Ga2NP [P-4m2, tetragonal]
functional: r2SCAN
volume per atom: 15.3 Å³ per atom

Ag3Si [C2/m]
functional: PBEsol
mean radius of the first coordination shell around the silver site: 2.815 Å

Au3Pd2 [Immm, orthorhombic]
functional: HSE06
volume per atom: 16.5 Å³ per atom

InMnVCl6 [P312, trigonal]
functional: LDA
remark: doubtful: it relaxed to a cell whose proportions differ from the given one's by over 8%
volume per atom: 23.0 Å³ per atom

RhAuAg4 [Pmmm]
functional: HSE06
average DOS within approximately ±0.2 eV of the Fermi level: 0.260 states/eV per atom
DOS spin polarization near E_F: -15.79 %
shear modulus (VRH average): 32.91 GPa
Hill Young's modulus E_H: 89.78 GPa
largest single-site spin moment (m_max): 1.056 Bohr magnetons
Hill-averaged Poisson ratio: 0.364

ZrTiPd [P4/nmm, tetragonal]
functional: PBEsol+DMFT
maximum PM-phase persistent d-shell moment: 0.141 Bohr magnetons
largest instantaneous d-shell magnetic moment: 1.666 Bohr magnetons
effective mass enhancement: 1.089

Cu2ZnSiS2Se2 [C2]
functional: r2SCAN
volume per atom: 19.4 Å³ per atom

ScIn3Se6 [R3, rhombohedral]
functional: PBEsol
remark: doubtful
static dielectric constant: 26.1

Ge2Sn2S3Se [R3m, rhombohedral], +3.38% shear strain between [1-100] and [0001]
functional: HSE06
remark: doubtful: it relaxed to a cell whose proportions differ from the given one's by over 8%
energy relative to the unstrained structure: 2.290 meV per atom
shear component of the stress tensor: 0.943 GPa

Sr10MgCd [I4/mmm]
functional: HSE06
average DOS within approximately ±0.4 eV of the Fermi level: 0.940 states/eV per atom

HgMg3Se3Te [P3m1, trigonal], -1.2% biaxial strain in the (11-20) plane
functional: HSE06
remark: without LO-TO splitting
highest Γ-point phonon frequency: 295 1/cm

ZrWGeSi3 [P4mm, tetragonal], on the lattice of TaWGeSi3
functional: BEEF-vdW
average DOS within approximately ±0.2 eV of the Fermi level: 0.310 states/eV per atom